First-principles data

## IrCdTlH6 (P312)
r2SCAN + spin-orbit coupling results
r2SCAN+SOC band gap: 1.46 eV

## ZnNa4P2 (R-3m, No. 166)
r2SCAN + spin-orbit coupling results
r2SCAN+SOC band gap: 1.37 eV